Simulation summary

compound	space group	system	functional	remark	ΔHf [eV atom⁻¹]	experimental value
ZnxSn1−xSe (x = 0.743)	F-43m, cubic	chemically disordered alloy	r2SCAN	The cell didn't keep the structure that is given, since its atoms moved up to 1.4 Å from their sites and it was strained by 7%, so its values are those of a distorted form	-0.65	-
ScxY1−xN (x = 0.892)	Fm-3m, cubic	chemically disordered alloy	r2SCAN	-	-2.13	-
Fe1.5Cu1.5Sn	P63/mmc, hexagonal	chemically disordered alloy	r2SCAN	-	0.13	-
rock salt barium telluride	-	-	r2SCAN+rVV10	-	-2.11	formation enthalpy = -64.4 kcal/mol (298 K)
TaxW1−xB (x = 0.233)	Cmcm, orthorhombic	chemically disordered alloy	r2SCAN	-	-0.49	-
ScxHf1−xRu (x = 0.233)	Pm-3m, cubic	chemically disordered alloy	r2SCAN	-	-0.84	-
MnTc2O8 (manganese technetium oxide)	C2/m, monoclinic	-	r2SCAN+rVV10	-	-1.64	-
dichromium pentoxide (Cr2O5)	Cmcm, orthorhombic	-	r2SCAN+U+rVV10	-	-1.65	-